tetragonal K2NaOBr (P4/mmm, tetragonal) by r²SCAN -> bulk modulus 26 GPa
tetragonal Li3CuO3 (P42/mnm, tetragonal), spin polarisation off by r2SCAN+U -> bulk modulus 86 GPa
Mg2CdSe3 (Cc) by r²SCAN -> bulk modulus 50 GPa
LiMgAlF6 (P321) by r2SCAN+rVV10 -> bulk modulus 90 GPa
hexagonal Zr2NiP2 (P63/mmc, hexagonal) by r²SCAN -> bulk modulus 168 GPa
tetragonal Mn12Ge5 (I4/m, tetragonal) by r²SCAN -> bulk modulus 73 GPa
ScAlCO (R-3m) by r2SCAN+rVV10 -> bulk modulus 188 GPa
Ti2Ni-type Hf2Rh by r²SCAN -> bulk modulus 152 GPa
cubic SiTe (Fm-3m, cubic) by r2SCAN+rVV10 -> bulk modulus 57 GPa
orthorhombic C4N4Te (P212121, orthorhombic) by r2SCAN+rVV10 -> bulk modulus 13 GPa
cubic MnFeCo2 (Fm-3m, cubic) by r²SCAN -> bulk modulus 203 GPa
monoclinic Rb2W2O7 (P21/c, monoclinic) by r²SCAN -> bulk modulus 56 GPa
orthorhombic Y2NiSn6 (Amm2, orthorhombic) by r²SCAN -> bulk modulus 71 GPa
rhombohedral HgCd4Te5 (R3m, rhombohedral) by r2SCAN+rVV10 -> bulk modulus 43 GPa
triclinic La3PN5 (P-1, triclinic) by r2SCAN+rVV10 -> bulk modulus 117 GPa
NiAs-type IrSn by r²SCAN -> bulk modulus 173 GPa